Calculated properties

Within r²SCAN+rVV10, a bilayer of GaSe-type GaInS2 (S-Ga-In-S from the bottom) on GaSe-type GaInS2 (S-In-Ga-S from the bottom) with its upper layer shifted 5/6 of the cell's long diagonal from AbbA AccA stacking (sites lettered from the bottom, anions in capitals, AbbA BaaB is at 1/3) (remark: not checked against measurements) is found to have an energy relative to AbbA BaaB stacking of 49.13 meV per unit cell and an interlayer spacing between the facing atomic planes of 3.538 Å. Sc-doped, O-deficient tetragonal ZrO₂ (P42/nmc) with Sc on 12.5% of cation sites and compensating vacancies on 3.12% of O sites (polar-phase (001) in-plane lattice, ε_∥ = 0%, this phase in its lowest-energy epitaxial orientation, single quasirandom Zr₂₈Sc₄O₆₂ supercell) was studied in HSE06 on r²SCAN+rVV10 geometries (remark: the same calculation in r2SCAN+rVV10 missed its lab check), where its energy relative to the polar Pca21 film equals -0.3 meV per formula unit. A Ti–vacancy defect pair (TiGa–VO) in β-Ga₂O₃ (C2/m, #12) (Ga site with 6 O neighbours at a mean 2.00 Å and O site with 3 Ga neighbours at a mean 1.87 Å, magnetic moment 1 μ_B at q = +2 and 0 μ_B at q = +1, metastable configuration at q = +2) was studied in HISS (remark: one charge is never the lowest (negative U); the pair isn't bound at some charges; such values missed their lab check), where its vertical emission energy if radiative (electron capture at charge +2) equals 1.49 eV and its vertical photoionization energy (electron release from charge +1) equals 4.49 eV. [Zn(C₆H₈N₃O₂)(H₂O)₃]+ in water (octahedral, singlet, ligand bound by 1 amine N, 1 carboxyl O and 1 ring N, protonated at ring N; ligand, in any protonation state: L-histidinate) was studied in ωB97M-V/SMD//B3LYP-D4 with no outer waters, where its Wiberg bond order from Zn to the ligand's ring N equals 0.15, its Wiberg bond order from Zn to the ligand's amine N equals 0.14, its Wiberg bond order from Zn to the ligand's carboxyl O equals 0.10, its lowest Wiberg bond order from Zn to water equals 0.09 and its highest Wiberg bond order from Zn to water equals 0.10. Within r²SCAN with semicore states, an In atom (bonded to 5 O at 2.03 to 2.26 Å) in amorphous 10:1:1 indium-gallium-zinc oxide (no defects, quench #5) (remark: such values missed their lab check, which had only other elements; a learned potential made the glass) is found to have a quadrupole coupling C_Q of ¹¹⁵In of 270 MHz. the aqueous equilibrium [Mg(H2O)6]²⁺ + Br⁻ ⇌ [MgBr(H2O)5]⁺ + H2O was studied in PBE0-D3(BJ)/SMD//B3LYP-D4 with no outer waters (remark: the same calculation in ωB97M-V/SMD missed its lab check; the method's mean absolute error on like measurements is 10.0 log units), where its log10 of the binding constant at 25 °C equals 2.9. A Ga atom (neighbours O at 1.90, 1.93, 1.94 and 1.99 Å; H at 1.67 Å; nearest metal Ga at 2.94 Å; 1.67 Å from the defect) at an O vacancy holding two H (charge 0; as two H on metals; the missing O was bonded to 3 Ga; nearest metals Ga at 2.0 Å, Ga at 2.1 Å, Ga at 2.5 Å, Ga at 3.4 Å and In at 3.5 Å) in amorphous In-Ga-O with In:Ga = 1:5 was studied in r²SCAN ΔSCF (remark: not checked against measurements; a learned potential made the glass), where its core-level Ga 2p binding-energy shift (relative to its element's mean in the defect-free film) equals 0.26 eV. Within PBEsol on rescaled r²SCAN geometries, a free-standing [100] nanowire (d = 0.78 nm) of Mo₃Si (Pm-3n, #223) (16 atoms per unit cell, composition Mo₁₂Si₄) is found to have a largest atomic magnetic moment of 0.27 μB, a lowest atomic magnetic moment (negative if opposed to the largest) of -0.03 μB and a net sum of the atomic magnetic moments (per 16-atom cell) of 1.26 μB. Within rev-vdW-DF2, the reaction Hf(CH3)(NH3)Cp2* → Hf(CH3)Cp2* + NH3* on Hf/N-terminated HfN(100) is found to have a Hf-N distance in the transition state (breaking bond) of 2.91 Å, a magnitude of the transition state's imaginary frequency (rigid slab) of 162 cm-1, a net Bader charge on the adsorbate in the transition state of -0.33 e and a zero-point correction to the forward barrier of 0.03 eV. Within r²SCAN with HSE06 band edges, Gd at the Zr position (GdZr) in ordered Hf₀.₅Zr₀.₅O₂ (Cmmm, #65) (growth conditions chosen to minimise the dopant's formation energy, chemical potentials of -7.92 eV (Gd) and -9.04 eV (Zr) referenced to the elements) (remark: the host itself is unstable; the chemical potentials are unsure; the guest's 4f shell is frozen; not checked against measurements) is found to have a formation energy with Fermi level at valence band top (charge +1) of 2.20 eV. Within transition-state theory on rev-vdW-DF2//r²SCAN+rVV10, the reaction O-AlMeCl* + H2 → O-AlHCl* + CH4 (co-reactant's ligand exchange; following O-H* + AlMe2Cl → O-AlMeCl* + CH4; the grafted Al is bonded to one O and one OH of the surface) on OH-terminated α-cristobalite SiO₂(101) with 4.9 OH nm⁻² as single silanols (computational cell spanning 1.63 nm^2) (remark: r2SCAN+rVV10 missed its lab check on barriers) is found to have a log10 of the rate of crossing the barrier in s⁻¹ (from the gas at 1 Torr, per free site, 100 °C) of -21.8, a log10 of the rate of crossing the barrier in s⁻¹ (from the gas at 1 Torr, per free site, 200 °C) of -16.5, a log10 of the rate of crossing the barrier in s⁻¹ (from the gas at 1 Torr, per free site, 300 °C) of -13.0 and a log10 of the rate of crossing the barrier in s⁻¹ (from the gas at 1 Torr, per free site, 400 °C) of -10.6. A Ca–Ti defect pair (CaAl–TiAl) in 2H-AlN (charge +1, spin 1/2, about C1 symmetry, nucleus: Ti with 4 N at 1.85 to 1.93 Å, part of the defect, 4.76 Å from the atom with the most spin) was studied in PBEsol on HSE06 geometries (remark: transition-metal guests' couplings missed their lab check), where its isotropic ⁴⁷Ti hyperfine coupling a equals 0.00 MHz and its axial ⁴⁷Ti hyperfine coupling b (A∥ = a + 2b) equals -0.03 MHz. interstitial hydrogen in amorphous indium germanium oxide (In:Ge = 5:1) (H sitting 1.52 Å from the Ge it is bonded to, first O neighbour of H at 2.02 Å, defect in the -1 charge state) was studied in r²SCAN (remark: a learned potential made the glass; this method's wavenumbers just missed their lab check), where its highest harmonic wavenumber of H equals 2137 cm-1 and its Bader charge of H equals -0.34 e. A Ga atom (neighbours O at 1.79, 1.87, 1.87 and 1.94 Å; nearest metal Ga at 3.05 Å) in amorphous 5:1:3 indium-gallium-zinc oxide (no defects, quench #5) was studied in LAK ΔSCF on r²SCAN geometries (remark: not checked against measurements; a learned potential made the glass), where its core-level Ga 2p binding-energy shift (relative to its element's mean in the defect-free film) equals 0.14 eV. Within DD-PBE0 on HSE06 geometries, O on N's site next to a vacancy of N in wurtzite GaN (P63mc) (charge +1, spin 1/2, about Cs symmetry, nucleus: N with 4 Ga at 1.94 to 1.97 Å, 1.96 Å from the atom with the most spin, mean of 2 alike) is found to have an isotropic ¹⁴N hyperfine coupling a of 8.45 MHz, an axial ¹⁴N hyperfine coupling b (A∥ = a + 2b) of 1.11 MHz, a quadrupole coupling eQVzz/h of ¹⁴N of 0.69 MHz and a net spin on the atom (in its Voronoi cell) of 0.022 electrons. Within LAK + Landauer transport, Ni solute at the Σ7(0001) twist GB in hcp Ru (replacing Ru, 0.75 solute atoms per nm²) (remark: the same calculation in r2SCAN missed its lab check on pure metals' clean boundaries; may not be converged) is found to have a specific resistance added to the clean boundary's of -0.007 fΩ m², a specific resistance of 0.626 fΩ m², a mean electron reflection probability of 51.5 % and a Landauer conductance per area of 0.8221 ×10¹⁵ S/m².